Computed values

| formula | space group | method | DMC correction to E<sub>coh</sub> [eV/atom] |
|---|---|---|---|
| cotunnite-type calcium hydride | - | diffusion Monte Carlo on cohesion (with LDA's fixed nodes, against r²SCAN) | -0.09 |
| Na<sub>6</sub>MgCl<sub>8</sub> Suzuki phase | - | diffusion Monte Carlo on cohesion (with LDA's fixed nodes, against r²SCAN) | 0.07 |
| potassium diselenide | P-62m | diffusion Monte Carlo on cohesion (with LDA's fixed nodes, against r²SCAN) | 0.03 |
| tellurium trioxide | R-3c | diffusion Monte Carlo on cohesion (with LDA's fixed nodes, against r²SCAN) | -0.40 |
| BeSiAsP | Cc | diffusion Monte Carlo on cohesion (with LDA's fixed nodes, against r²SCAN) | -0.10 |
| SrAlSiN<sub>3</sub> | P2<sub>1</sub> | diffusion Monte Carlo on cohesion (with LDA's fixed nodes, against r²SCAN) | -0.02 |
| Na3BN2 | P21/c | diffusion Monte Carlo on cohesion (with LDA's fixed nodes, against r²SCAN) | -0.01 |
| ScBr<sub>2</sub>Cl | C2/m | diffusion Monte Carlo on cohesion (with LDA's fixed nodes, against r²SCAN+rVV10) | -0.06 |
| CaB<sub>4</sub>O<sub>6</sub>F<sub>2</sub> | P-1 | diffusion Monte Carlo on cohesion (with LDA's fixed nodes, against r²SCAN+rVV10) | -0.11 |
| Ba<sub>4</sub>SrO<sub>5</sub> | I4/m | diffusion Monte Carlo on cohesion (with LDA's fixed nodes, against r²SCAN) | -0.04 |
| CsBeScSe<sub>3</sub> | Cmcm | diffusion Monte Carlo on cohesion (with LDA's fixed nodes, against r²SCAN) | -0.04 |
| Li<sub>6</sub>O(AsO<sub>4</sub>)Cl | F-43m | diffusion Monte Carlo on cohesion (with LDA's fixed nodes, against r²SCAN) | 0.07 |
| wurtzite magnesium telluride | P6<sub>3</sub>mc | diffusion Monte Carlo on cohesion (with LDA's fixed nodes, against r²SCAN) | 0.04 |
| MgBeSi2P4 | I-4 | diffusion Monte Carlo on cohesion (with LDA's fixed nodes, against r²SCAN) | -0.07 |
| Rb<sub>2</sub>BaCl<sub>6</sub> | P-1 | diffusion Monte Carlo on cohesion (with LDA's fixed nodes, against r²SCAN+rVV10) | 0.01 |
| ScB<sub>3</sub>O<sub>6</sub> | C2 | diffusion Monte Carlo on cohesion (with LDA's fixed nodes, against r²SCAN) | -0.02 |
| orthorhombic CaZrO3 | Pnma | diffusion Monte Carlo on cohesion (with LDA's fixed nodes, against r²SCAN) | 0.03 |
| CsBeAsO<sub>4</sub> | Pna2<sub>1</sub> | diffusion Monte Carlo on cohesion (with LDA's fixed nodes, against r²SCAN) | -0.01 |
| SbB<sub>3</sub>O<sub>6</sub> | C2 | diffusion Monte Carlo on cohesion (with LDA's fixed nodes, against r²SCAN+rVV10) | -0.12 |
| Rb<sub>3</sub>AlO<sub>3</sub> | C2/m | diffusion Monte Carlo on cohesion (with LDA's fixed nodes, against r²SCAN) | -0.01 |
| antimony pentoxide | C2/c | diffusion Monte Carlo on cohesion (with LDA's fixed nodes, against r²SCAN) | 0.13 |
| SrSi6N8 | Imm2 | diffusion Monte Carlo on cohesion (with LDA's fixed nodes, against r²SCAN) | 0.04 |
| MgZr2O5 | Cmcm | diffusion Monte Carlo on cohesion (with LDA's fixed nodes, against r²SCAN) | 0.03 |
| (HPOI<sub>3</sub>)(AsF<sub>6</sub>) | Pnma | diffusion Monte Carlo on cohesion (with LDA's fixed nodes, against r²SCAN+rVV10) | -0.11 |